Simulation summary

rock-salt KBr (space group Fm-3m) / r2SCAN+rVV10 / mean Bader basin volume (K): 21.9 Å³ / mean Bader basin volume (Br): 48.0 Å³
Sr6Sc2Al4O15 (space group C2, no. 5) / HSE06 / computed least direct gap: 5.82 eV / computed band gap with spin-orbit coupling: 5.78 eV
Pd3Cu2Au8 (space group P2/m, no. 10) / r²SCAN / interband ε2 (3 eV): 9.9 / interband ε2 (5 eV): 5.2
NiIrO4 (space group Cmmm, no. 65) / r2SCAN+U / reflectance (450 nm): 32 % / reflectance (550 nm): 45 % / reflectance (633 nm): 40 % / reflectance (650 nm): 40 %
Ag2V3TeS6 (space group Amm2, no. 38) / HSE06 / computed band gap: 0.34 eV
La3RhSb (space group Pnma, no. 62) / r2SCAN+rVV10 / energy of formation: -0.99 eV per atom
BaSrMgTaO6 (space group F-43m, no. 216) / r²SCAN / mean Bader charge (Ba): 1.58 e / mean Bader charge (Sr): 1.65 e / mean Bader charge (Mg): 1.76 e / mean Bader charge (Ta): 2.97 e / mean Bader charge (O): -1.33 e
BaTc(PO4)2 (space group C2/m, no. 12) / r²SCAN / mean Bader charge (Ba): 1.72 e / mean Bader charge (Tc): 2.29 e / mean Bader charge (P): 3.88 e / mean Bader charge (O): -1.47 e
C12H18Cl4N2 (space group P-1, no. 2) / r2SCAN+rVV10 / volume: 10.3 Å³ per atom
MgIn2Sn (space group P4mm, no. 99) / r²SCAN / colour CIELAB (L*): 95 / colour CIELAB (a*): 0.00 / colour CIELAB (b*): 0.00 / colour CIELAB (C*): 0.00
Rb3Ca2H4F3 (space group Immm) / r2SCAN + spin-orbit coupling / valence spin splitting: 0.00 meV / valence spin splitting coefficient α: 0.00 eV Å / conduction spin splitting: 0.00 meV / conduction spin splitting coefficient α: 0.00 eV Å
Sr9In4 (space group I4/m, no. 87) / r²SCAN / electrons outside the atoms per formula unit: 0.39
Y3ScAg2 (space group P4/mmm) / r²SCAN / nearest neighbours (Y–Ag): 3.11 Å / nearest neighbours (Y–Sc): 3.47 Å
K2CeGe2O6 (space group C2/m, no. 12) / r2SCAN+U / field gradient Vzz (Ge): -2.67 ×10²¹ V/m² / field gradient's asymmetry (Ge): 0.27 / quadrupole coupling size (Ge): 12.7 MHz / highest NQR line (Ge): 2.10 MHz
BaPtZn2 (space group R3m, no. 160) / r²SCAN / mean Bader charge (Ba): 1.22 e / mean Bader charge (Pt): -1.38 e / mean Bader charge (Zn): 0.08 e
RbC4N5 (space group P2_1/c, no. 14) / r²SCAN / hole mass (along b): 20 m_e / hole mass (at 9° from [10−1]): 24 m_e / hole mass (at 23° from the normal to the ab plane): 32 m_e
Ca2Pd6As (space group C2/m) / r²SCAN / elastic constant (C44): 20.3 GPa / elastic constant (C55): 39.7 GPa / elastic constant (C66): 37.1 GPa / elastic constant (C15): 3.0 GPa / elastic constant (C25): -0.9 GPa / elastic constant (C35): 5.4 GPa
TaPd15Sn4 (space group P4/mmm, no. 123) / r²SCAN / absorption of a small sphere in water (400 to 700 nm): 13 μm²/μm³ / absorption of a small sphere in water (700 to 1350 nm): 2.5 μm²/μm³
K3Gd(C2O4)3·3H2O (space group P-1) / r2SCAN+rVV10 / field gradient Vzz (Gd): 2.46 ×10²¹ V/m² / field gradient's asymmetry (Gd): 0.86 / quadrupole coupling size (Gd): 75.6 MHz / highest NQR line (Gd): 42.2 MHz
NbVRh6 (space group P4/mmm, no. 123) / r²SCAN / volume: 13.9 Å³ per atom
TlRu(SO4)2 (space group C2/m, no. 12) / r²SCAN / energy of formation: -1.29 eV per atom
Ba2SrRuO6 (space group I4/m, no. 87) / r²SCAN / nearest neighbours (Ru–O): 1.90 Å / nearest neighbours (Sr–O): 2.40 Å / nearest neighbours (Ba–O): 2.77 Å
HfZrCo2Ir2Zn2 (space group P-4m2, no. 115) / r²SCAN / largest spin moment within a sphere: 1.28 μB / best other order less best altermagnet: -9.2 meV per magnetic atom
La2Cu3Au (space group Fmmm) / r²SCAN / absorption of a small sphere in water (400 to 700 nm): 28 μm²/μm³ / absorption of a small sphere in water (700 to 1350 nm): 3.3 μm²/μm³